A neutral Zr monovacancy (site 1 of 3) in Zr₁₀Ga₆C in P-31m, #162 (supercell size: 34 atoms) was studied in HISS, where its density of states within about 0.4 eV of the Fermi level equals 0.545 states/eV per atom.
Within PBEsol, a neutral vanadium monovacancy (6-fold site) in MgV₄O₁₀ in P-1, #2 (supercell size: 30 atoms) is found to have a density of states within about 0.4 eV of the Fermi level of 0.016 states/eV per atom, a net spin moment of the cell of 1 μB and a largest spin moment on one atom of 0.428 μB.
Within HISS, a neutral Cu-on-Ir antisite (next to 4 Cu and 8 Ir) in Ir3Cu in C2/m (36-atom cell) is found to have a density of states within about 0.4 eV of the Fermi level of 0.481 states/eV per atom.
Within HSE06, MoIr₂ in I4₁/amd, #141 is found to have a density of states within about 0.4 eV of the Fermi level of 0.489 states/eV per atom.
Within PBEsol, a neutral Mg monovacancy in Ca₂Mg₃Zn in P6₃/mmc, #194 (supercell size: 36 atoms) is found to have a density of states within about 0.4 eV of the Fermi level of 0.613 states/eV per atom.
Within optB88-vdW, CrMn₂Ni in P4/mmm, #123 (remark: doubtful) is found to have a density of states within about 0.4 eV of the Fermi level of 1.008 states/eV per atom and a largest spin moment on one atom of 2.530 μB.
Be substituting for Sn in RuSn2 in I4/mcm (1 in 16) was studied in r2SCAN+SOC, where its density of states within about 0.4 eV of the Fermi level equals 0.598 states/eV per atom.
Within PBEsol, a neutral Ca monovacancy in CaPb₃ in Pm-3m, #221 (supercell size: 32 atoms) (remark: doubtful) is found to have a density of states within about 0.4 eV of the Fermi level of 0.519 states/eV per atom.